First-principles data

## CuBe [Pm-3m], in shear on (110) along [001], other stresses relaxed
r2SCAN results
d(Cu–Be) of the most stretched bond at shear strain γ = 0%: 2.314 Å
d(Cu–Be) of the most stretched bond at shear strain γ = 1.4%: 2.329 Å
d(Cu–Be) of the most stretched bond at shear strain γ = 3.5%: 2.354 Å
d(Cu–Be) of the most stretched bond at shear strain γ = 7%: 2.400 Å
d(Cu–Be) of the most stretched bond at shear strain γ = 10.5%: 2.449 Å